First-principles data

Compound & Space group & Theory & N(E) within ~0.2 eV of EF [states/eV per atom] & Mean Fermi speed [10⁵ m/s] \\
\hline
BaSi2 & P6/mmm, no. 191 & PBEsol & 0.582 & 5.670 \\